compound, space group, case, functional, remark, result
Ti2NbN3, Pmmn, -, r2SCAN meta-GGA, -, crystallographic density Dx 6.421 g/cm3; average nearest-neighbor distance 2.123 Å; lattice parameter a 3.025 Å; b 4.301 Å; unit-cell parameter c 9.169 Å
Ta5As4, "I4/m, no. 87", -, SCAN, doubtful: it includes the strain energy of another functional's geometry, ΔHf -0.5 eV atom⁻¹
LaYAl2O6, Imm2, -, DFT-LDA, doubtful: it includes the strain energy of another functional's geometry, ΔHf -3.7 eV atom⁻¹
Zn6O4SeS, "P-3m1, no. 164", -, SevenNet-0 (machine-learned potential), -, ΔHf -0.9 eV atom⁻¹
MgGeO2, "P4/nmm, no. 129", -, rev-vdW-DF2, -, "crystallographic density Dx 3.469 g/cm3; average nearest-neighbor distance 2.053 Å; lattice parameter a 3.882 Å; unit-cell parameter c 8.192 Å; ⟨dNN⟩ (Ge site, 4-fold coordination) 2.155 Å"
Ag5Co3Ru2, "P-6m2, no. 187", -, DFT (PBEsol), -, magnetic moment per atom 0.4 μB per atom
ScTaN2, P63/mmc, +2.25% shear strain between [11-20] and [0001], WC, -, density of states N(E) averaged over approximately EF ± 0.2 eV 0.017 states/eV per atom
AlGaAsSb, "R3m, no. 160", -, PET-OMat-S (machine-learned potential), -, bulk modulus 52 GPa
TaW2, Fmmm, +0.75% biaxial strain in the (001) plane, r2SCAN meta-GGA, -, lowest zone-center optical phonon frequency (negative if imaginary) 123.4 1/cm
CuAgI2, "R-3m, no. 166", -, DFT (PBE), -, theoretical electronic band gap 0.0 eV
GeSi2O6, "C222, no. 21", ε_biax = -0.8% in the (010) plane, PBEsol+D3(BJ), -, theoretical smallest direct gap 4.372 eV
GeSnO4, Cmmm, -, DFT (PBE), doubtful, "relative permittivity εr (electronic contribution, averaged over directions) 4.915"